Calculated properties

compound; space group; method; 400–700 nm absorption cross section per volume of a sphere in water in the small-particle limit [μm²/μm³]; 700–1350 nm absorption cross section per volume of a sphere in water in the small-particle limit [μm²/μm³]
BiScSe2; R-3m, rhombohedral; r²SCAN+rVV10; 14; 12
L10 PdPt; -; r2SCAN; 12; 2.2
Ag4P10Sn; R3m, rhombohedral; r2SCAN; 6.2; 1.3
IrLa2RhSn4; Amm2, orthorhombic; r2SCAN; 17; 8.2
GaNbNiRu; I-4m2, tetragonal; r2SCAN; 9.5; 2.5
ordered Hf0.5Zr0.5Rh; Cmcm, orthorhombic; r2SCAN; 14; 4.7
PdPt9Ta2; P4/mmm, tetragonal; r2SCAN; 9.3; 2.7
Ga3GeSr2; Fmmm, orthorhombic; r2SCAN; 12; 5.5